- lead titanium oxide PbTi$_{2}$O$_{5}$ (Pmmn, #59), neutral vacant titanium site, 32-atom cell, μ$_{i}$ = μ$_{i}$(pure element): MACE-MPA-0 (machine-learned potential) formation energy 11.1 eV
- Ca-Cu-Zn compound CaCu$_{2}$Zn$_{2}$ (I4/mmm, #139), neutral vacant zinc site (5-fold site), 30-atom cell, μ$_{i}$ = μ$_{i}$(pure element): PET-MAD-S 1.6 (machine-learned potential) formation energy 0.9 eV
- Ru-Pd-Ga-Al compound RuPdGaAl (Pmmm, #47), neutral vacant palladium site, 32-atom cell, μ$_{i}$ = μ$_{i}$(pure element): r²SCAN formation energy 1.4 eV
- Pb7S2Se3Te2 (P-1), neutral Pb vacancy (next to 1 S and 5 Se), 28-atom cell, from the pure elements: PBEsol formation energy 2.1 eV
- lanthanum ruthenium germanide LaRuGe$_{3}$ (I4mm, #107), neutral vacant lanthanum site, 25-atom cell, μ$_{i}$ = μ$_{i}$(pure element): rev-vdW-DF2 (remark: doubtful: it includes the strain energy of another functional's geometry) formation energy 5.0 eV
- francium zinc arsenide FrZnAs (P6$_{3}$/mmc, #194), neutral lithium interstitial defect, 24-atom cell, μ$_{i}$ = μ$_{i}$(pure element): r2SCAN+D3(BJ)-ATM formation energy 1.5 eV
- Ca-Pt-Al compound CaPt$_{3}$Al$_{2}$ (P6/mmm, #191), neutral vacant platinum site, 36-atom cell, μ$_{i}$ = μ$_{i}$(pure element): HSE06 (remark: doubtful: it includes the strain energy of another functional's geometry) formation energy 2.8 eV
- Ba-Mg-In compound BaMgIn$_{3}$ (I4mm, #107), neutral carbon interstitial defect, 25-atom cell, μ$_{i}$ = μ$_{i}$(pure element): PBEsol formation energy 2.9 eV